{"compound": "BaCo2AsPO8", "space_group": "No. 146", "system": "-3% biaxial (0001) strain at constant perpendicular cell length", "method": "PBE", "net magnetic moment [μB/atom]": 0.46}
{"compound": "KMn7O12", "space_group": "No. 204", "method": "r2SCAN", "net magnetic moment [μB/atom]": 1.30}